Simulation summary

Within GGA-PBEsol, Ba<sub>2</sub>MgS<sub>2</sub>Br<sub>2</sub> [I4/mmm, No. 139] (+2.4% biaxial strain in the (001) plane) is found to have a calculated smallest direct gap of 2.871 eV.
Within HSE, MgPb<sub>3</sub>Se<sub>2</sub>Te<sub>2</sub> [R3m, No. 160] (-3% biaxial strain in the (10-10) plane, other dimensions held) is found to have a calculated smallest direct gap of 0.909 eV, an energy relative to the unstrained cell of 19.90 meV/atom and a mean in-plane stress, positive in tension of -3.867 GPa.